CrO₂H₂ in I4₁22 by r2SCAN -> heat of formation -1.27 eV per atom
Na₄KCl₅ in I4/mmm by HSE06 -> theoretical bandgap 6.41 eV
cubic perovskite CuSrO₃ by r2SCAN -> mass density 5.88 g/cc, decomposition energy ΔE_d (compound minus competing phases) 128 meV per atom, cohesion energy 4.37 eV per atom, electronic DOS g(E_F) 0.51 per eV per atom
GaRu₂Sc₆ in Immm by r2SCAN -> mass density 4.89 g/cc, decomposition energy ΔE_d (compound minus competing phases) 45 meV per atom, cohesion energy 4.86 eV per atom, electronic DOS g(E_F) 0.76 per eV per atom
MnNiAc₂O₆ in Fm3̄m, transition: Curie by r²SCAN+U fit to orders, mean field -> mean-field Curie temperature from energy mapping 531 K
Mn3Co3NiSn in Pmm2 by PBE -> heat of formation -0.04 eV per atom
Sr2GdSbO6 in P21/c by r2SCAN (remark: the magnetic order is undecided) -> largest local moment 6.84 Bohr magnetons, magnetic polarization J 0.00 T, energy of the lowest non-ferromagnetic order relative to the ferromagnetic state 0.0 meV per magnetic atom
SnOsK₂H₆ in P3m1 by r2SCAN -> volume per atom 24.5 Å³ per atom
orthorhombic SrSnO3 in Pnma by r²SCAN+rVV10 -> magnetic moment 0.00 μ_B/atom
Be₄NbY₂S in R3̄m by r2SCAN -> volume per atom 15.7 Å³ per atom
CaC₂ in Pa3̄ by HSE06 -> theoretical lowest direct bandgap 4.86 eV
NbWO5Cl in P21 by r²SCAN+rVV10 -> bulk modulus B 54 GPa